DFT results

Crystal, Space group, Case, Method, Remark, Result
L12 Cu₃Ag, Pm3̄m, hydrogen at an interstitial site, r2SCAN, -, binding energy of a single interstitial H atom -0.22 eV; ΔV on adding one H atom 2.4 Å3; difference in total cell magnetic moment (with minus without one interstitial H atom) 0.00 Bohr magnetons
Y₅Zr₃N₈, R3̄m, hydrogen at an interstitial site, r2SCAN, -, binding energy of a single interstitial H atom -0.74 eV; ΔV on adding one H atom 3.7 Å3; difference in total cell magnetic moment (with minus without one interstitial H atom) 0.00 Bohr magnetons
ScTi₂N, Cmmm, hydrogen at an interstitial site, PBEsol, -, binding energy of a single interstitial H atom 1.08 eV; ΔV on adding one H atom 0.9 Å3; difference in total cell magnetic moment (with minus without one interstitial H atom) 0.00 Bohr magnetons
V4C, I41/amd, interstitial H, r2SCAN, -, binding energy of a single interstitial H atom 0.25 eV; ΔV on adding one H atom 1.3 Å3; difference in total cell magnetic moment (with minus without one interstitial H atom) 0.00 Bohr magnetons
NaAu₃Ge, Pa3̄, hydrogen at an interstitial site, r2SCAN, -, binding energy of a single interstitial H atom -0.77 eV; ΔV on adding one H atom 4.7 Å3; difference in total cell magnetic moment (with minus without one interstitial H atom) 0.00 Bohr magnetons
Fe₂Pd, Fd3̄m, hydrogen at an interstitial site, r2SCAN, -, binding energy of a single interstitial H atom -0.28 eV; ΔV on adding one H atom 3.9 Å3
Co₁₄Ni, P4₂/mnm, hydrogen at an interstitial site, r2SCAN, -, binding energy of a single interstitial H atom -0.55 eV; ΔV on adding one H atom 2.3 Å3; difference in total cell magnetic moment (with minus without one interstitial H atom) -0.16 Bohr magnetons; net moment loss −ΔM on addition of one H atom 0.16 Bohr magnetons
Tm₃Al₄, Cmcm, hydrogen at an interstitial site, r2SCAN, 4f moments left out, binding energy of a single interstitial H atom 0.83 eV; ΔV on adding one H atom -1.3 Å3; difference in total cell magnetic moment (with minus without one interstitial H atom) 0.00 Bohr magnetons
TbCu₂Ga₃, P6/mmm, hydrogen at an interstitial site, r2SCAN, 4f moments left out, binding energy of a single interstitial H atom -0.42 eV; ΔV on adding one H atom 3.7 Å3; difference in total cell magnetic moment (with minus without one interstitial H atom) 0.00 Bohr magnetons
DyNi₄Al, Cmmm, hydrogen at an interstitial site, r2SCAN, 4f moments left out, binding energy of a single interstitial H atom 0.22 eV; ΔV on adding one H atom 2.8 Å3; difference in total cell magnetic moment (with minus without one interstitial H atom) 0.00 Bohr magnetons
hexagonal SrAl₂O₄, P6₃, hydrogen at an interstitial site, r2SCAN, -, binding energy of a single interstitial H atom -2.26 eV; ΔV on adding one H atom 1.4 Å3; difference in total cell magnetic moment (with minus without one interstitial H atom) 1 Bohr magnetons